Simulation summary

InGaSeS (space group P-3m1) by r²SCAN+rVV10 => S c-axis RMS displacement at 298 K 0.136 Å, rms vibrational amplitude of sulfur in a direction perpendicular to c at 298 K 0.110 Å
lithium titanyl arsenate (space group Pnma) by r2SCAN meta-GGA => rms displacement of Li along the a axis at 298 K 0.179 Å, rms displacement of Li along the b axis at 298 K 0.159 Å, Li c-axis RMS displacement at 298 K 0.128 Å, rms displacement of Ti along the a axis at 298 K 0.069 Å, rms displacement of Ti along the b axis at 298 K 0.066 Å, Ti c-axis RMS displacement at 298 K 0.070 Å
PtSiS (space group Pca21) by r2SCAN meta-GGA => rms displacement of S along the a axis at 298 K 0.062 Å, rms displacement of S along the b axis at 298 K 0.062 Å, S c-axis RMS displacement at 298 K 0.062 Å
Ba4TeS3 (space group Cmmm) by r²SCAN+rVV10 => rms displacement of Ba along the a axis at 298 K 0.105 Å, rms displacement of Ba along the b axis at 298 K 0.109 Å, Ba c-axis RMS displacement at 298 K 0.104 Å, rms displacement of Te along the a axis at 298 K 0.099 Å, rms displacement of Te along the b axis at 298 K 0.102 Å, Te c-axis RMS displacement at 298 K 0.102 Å
Mg2SeS (space group I-42d) by r2SCAN meta-GGA => Mg c-axis RMS displacement at 298 K 0.115 Å, rms vibrational amplitude of magnesium in a direction perpendicular to c at 298 K 0.116 Å, Se c-axis RMS displacement at 298 K 0.109 Å, rms vibrational amplitude of selenium in a direction perpendicular to c at 298 K 0.109 Å, S c-axis RMS displacement at 298 K 0.105 Å, rms vibrational amplitude of sulfur in a direction perpendicular to c at 298 K 0.107 Å
MnGeN2 (space group Pna21) by r2SCAN meta-GGA => rms displacement of Mn along the a axis at 298 K 0.080 Å, rms displacement of Mn along the b axis at 298 K 0.073 Å, Mn c-axis RMS displacement at 298 K 0.077 Å, rms displacement of Ge along the a axis at 298 K 0.059 Å, rms displacement of Ge along the b axis at 298 K 0.059 Å, Ge c-axis RMS displacement at 298 K 0.060 Å
Na3Tl3CaI8 (space group R-3m) by r²SCAN+rVV10 => I c-axis RMS displacement at 298 K 0.171 Å, rms vibrational amplitude of iodine in a direction perpendicular to c at 298 K 0.168 Å
Co2FeGeO6 (space group R3) by r²SCAN+U => O c-axis RMS displacement at 298 K 0.069 Å, rms vibrational amplitude of oxygen in a direction perpendicular to c at 298 K 0.064 Å
AgZnNiF6 (space group C2/c) by r²SCAN+U => rms displacement of Ag along the a axis at 298 K 0.087 Å, rms displacement of Ag along the b axis at 298 K 0.096 Å, Ag c-axis RMS displacement at 298 K 0.085 Å, rms displacement of Zn along the a axis at 298 K 0.090 Å, rms displacement of Zn along the b axis at 298 K 0.091 Å, Zn c-axis RMS displacement at 298 K 0.112 Å
BaBe2Si2O7 (space group Pnma) by r2SCAN meta-GGA => rms displacement of Ba along the a axis at 298 K 0.089 Å, rms displacement of Ba along the b axis at 298 K 0.105 Å, Ba c-axis RMS displacement at 298 K 0.087 Å, rms displacement of Be along the a axis at 298 K 0.074 Å, rms displacement of Be along the b axis at 298 K 0.074 Å, Be c-axis RMS displacement at 298 K 0.072 Å
Sr2ScAlO5 (space group Cmc21) by r2SCAN meta-GGA => rms displacement of Sr along the a axis at 298 K 0.068 Å, rms displacement of Sr along the b axis at 298 K 0.086 Å, Sr c-axis RMS displacement at 298 K 0.089 Å, rms displacement of Sc along the a axis at 298 K 0.062 Å, rms displacement of Sc along the b axis at 298 K 0.072 Å, Sc c-axis RMS displacement at 298 K 0.076 Å
magnesium manganite (space group Imma) by r²SCAN+U => rms displacement of Mg along the a axis at 298 K 0.071 Å, rms displacement of Mg along the b axis at 298 K 0.069 Å, Mg c-axis RMS displacement at 298 K 0.073 Å, rms displacement of Mn along the a axis at 298 K 0.063 Å, rms displacement of Mn along the b axis at 298 K 0.070 Å, Mn c-axis RMS displacement at 298 K 0.064 Å
Ba4NiO6 (space group R-3c) by r²SCAN+U => Ba c-axis RMS displacement at 298 K 0.089 Å, rms vibrational amplitude of barium in a direction perpendicular to c at 298 K 0.090 Å, Ni c-axis RMS displacement at 298 K 0.065 Å, rms vibrational amplitude of nickel in a direction perpendicular to c at 298 K 0.068 Å, O c-axis RMS displacement at 298 K 0.091 Å, rms vibrational amplitude of oxygen in a direction perpendicular to c at 298 K 0.092 Å
Ba5SrTe6 (space group C2/m) by r²SCAN+rVV10 => rms displacement of Te along the a axis at 298 K 0.115 Å, rms displacement of Te along the b axis at 298 K 0.115 Å, Te c-axis RMS displacement at 298 K 0.115 Å
Cs3MnO3 (space group P-1) by r²SCAN+U => rms displacement of O along the a axis at 298 K 0.126 Å, rms displacement of O along the b axis at 298 K 0.153 Å, O c-axis RMS displacement at 298 K 0.148 Å
Hg2SnSiP4 (space group I-4) by r2SCAN meta-GGA => Hg c-axis RMS displacement at 298 K 0.137 Å, rms vibrational amplitude of mercury in a direction perpendicular to c at 298 K 0.133 Å, Sn c-axis RMS displacement at 298 K 0.091 Å, rms vibrational amplitude of tin in a direction perpendicular to c at 298 K 0.093 Å, Si c-axis RMS displacement at 298 K 0.086 Å, rms vibrational amplitude of silicon in a direction perpendicular to c at 298 K 0.087 Å